Simulation summary

Formula, Space group, Case, Method, Remark, Specific surface energy [J/m^2]
(110) InCu3O2 surface, "Cmce, no. 64", 11.4 Å film, r2SCAN+rVV10, -, 0.71
(100) NaBaAgSnSe4 surface, "I-4, no. 82", 7.4 Å film, r2SCAN+SOC, -, 0.27
(10-10) cerium bromide surface, "P6_3/m, no. 176", 13.8 Å film, DFT (PBEsol), -, 0.09
(010) CaLa2Ni4Ga2 surface, "C2/m, no. 12", 8.3 Å film, DFT (r2SCAN), -, 1.25
(100) CaCo2P2 surface, "P4/nmm, no. 129", 7.7 Å film, DFT-LDA, doubtful: it includes the strain energy of another functional's geometry, 1.66
(001) Ti3CuAl2 surface, "P2/m, no. 10", 13.7 Å film, MACE-MPA-0 (machine-learned potential), -, 1.58
(110) Pd2AgSb surface, "Fm-3m, no. 225", 6.8 Å film, DFT (PBEsol), -, 1.00
(110) Ti2NbIn surface, "Fm-3m, no. 225", 6.9 Å film, r2SCAN+rVV10, -, 2.15